| crystal | symmetry | case | method | outward relaxation of surface Te atoms relative to the slab center [Å] |
|---|---|---|---|---|
| hexagonal Nb3AsTe3(11-20) surface | No. 176 | outermost layer Te, subsurface NbTe2, Nb and Nb | DFT (r2SCAN) | -0.30 |